DFT results

With GGA-PBE, we obtain for Hf2Ge in I4/mcm (+2.4% biaxial strain in the (001) plane, other dimensions held) a strain energy of 21.75 meV/atom and a mean in-plane stress (negative in compression) of 7.023 GPa.
Calculations on Ga3NP2 in I-4m2 (+0.75% biaxial strain in the (001) plane) with PET-OMat-S (machine-learned potential) yield a strain energy of 1.003 meV/atom and a mean in-plane stress (negative in compression) of 1.212 GPa.